First-principles data

According to optB88-vdW, Zn2CuAg (space group Imma) (remark: doubtful: it includes the strain energy of another functional's geometry) has an enthalpy of mixing ΔH_mix from the Fd-3m end members ZnAg and ZnCu of 28.17 meV per atom.
At the r2SCAN+SOC level, Te substituting for Se (site 2 of 2) in Y8CuSe7 (space group I4/mmm) (1 in 14) shows a DOS near EF (about ±0.4 eV) of 0.432 states/eV per atom.
According to vdW-DF3-opt2, the (110) surface of Pb2CdSeTe2 (space group C2/m) (8.3 Å film) has an IP of 5.0 eV.
At the HSE06 level, the Fe3Co2Pd (101) surface (space group P4/mmm) (10.4 Å film) shows a work function of 4.1 eV.
According to r2SCAN+D3(BJ)-ATM, the (001) surface of K2UO4 (space group I4/mmm) (13.2 Å film) has a surface energy per unit area of 0.3 J/m2.
At the LDA level, the TiAlN (100) surface (space group I-4m2) (4.2 Å film) shows a work function of 3.3 eV.
According to SevenNet-l3i5 (machine-learned potential), the Sr2CaZn9 (100) surface (space group C2/m) (9.0 Å film) has a surface energy per unit area of 0.4 J/m2.
According to r2SCAN, neutral Mo_{i} in potassium dithiomolybdate (space group C2/c) (28-atom cell, from the pure elements) has a defect formation enthalpy ΔHf of 3.2 eV.
According to r2SCAN, Ni_{Ru} in RuFeIr6 (space group P4/mmm) (1 in 4) (remark: doubtful) has a ΔE_sub of 0.6 eV.
At the r2SCAN level, the La2Zn6Ge3 (10-10) surface (space group P-62m) (19.7 Å film) shows a nearest-neighbor distance averaged over all atoms of 2.640 Å, a z_max − z_min of the slab's atomic positions of 18.42 Å and a shortest interatomic distance of 2.467 Å.
According to PBEsol, the BaAg2SiSe2Te2 (100) surface (space group C2) (7.3 Å film) has a conduction band minimum below the vacuum level of 3.6 eV.
According to MACE-MPA-0 (machine-learned potential), In3GaAl2AsSb5 (space group P1) has a formation energy of -0.2 eV atom⁻¹.
At the PBEsol level, Cd substituting for Mg (next to 12 Co, 3 Mg and 1 Nb) in Mg3NbCo8 (space group P3m1) (1 in 9) shows a DOS near EF (about ±0.4 eV) of 1.170 states/eV per atom, a spin polarisation in the vicinity of the Fermi level of -39.87 %, a total magnetization of the cell of 24.3 μB and a highest spin magnetic moment among all atomic sites of 1.313 μB.
At the MACE-MPA-0 (machine-learned potential) level, Co3IrIn8 (space group P422) shows a K0 of 70 GPa.
At the r2SCAN level, the NbIr8 (110) surface (space group I4/mmm) (11.6 Å film) shows a nearest-neighbor distance averaged over all atoms of 2.681 Å, a z_max − z_min of the slab's atomic positions of 9.523 Å and a shortest interatomic distance of 2.655 Å.
According to HSEsol, the WMoIrAg (001) surface (space group Pmma) (9.8 Å film) has a DOS near EF (about ±0.2 eV) of 0.730 states/eV per atom.
At the PBEsol level, the Pd2AgSn2 (10-10) surface (space group P-3m1) (3.9 Å film) shows a work function of 4.5 eV.
According to PET-OMat-S (machine-learned potential), neutral Cu_{i} in Cs2Rb2OBr2 (space group I4/mmm) (35-atom cell, from the pure elements) has a defect formation enthalpy ΔHf of 1.7 eV.
According to rVV10, Mg2Al2S3Te2 (space group P-3m1) has a formation energy of -1.1 eV atom⁻¹.
At the HSE06 level, Al8N4P2SbAs (space group Pm) (remark: doubtful: it includes the strain energy of another functional's geometry) shows an enthalpy of mixing ΔH_mix from the R3m end members Al4N2PAs and Al4N2PSb of 61.91 meV per atom.
According to LDA, the CdHgZnTe3 (11-20) surface (space group P3m1) (9.0 Å film) has a calculated VBM–CBM gap of 1.2 eV.
According to HSE06, Mo_{Mg} in cubic magnesium nitride (1 in 24) has a calculated widest band gap in the vicinity of the Fermi level of 0.975 eV, a calculated HOMO-LUMO energy gap ΔEHL of 0.499 eV, a total magnetization of the cell of 4 μB and a highest spin magnetic moment among all atomic sites of 1.779 μB. Experimentally, undoped Mg3N2 (anti-bixbyite, Ia-3) has a band gap of 2.8 eV.
At the r2SCAN level, ZrTi3CrC5 (space group R3m) shows a unit-cell edge length a of 3.083 Å and a unit-cell parameter c of 37.52 Å.
At the r2SCAN level, a neutral H interstitial in CaTl2Br4 (space group P-1) (35-atom cell, from the pure elements) (remark: doubtful: it includes the strain energy of another functional's geometry) shows a defect formation enthalpy ΔHf of 3.0 eV.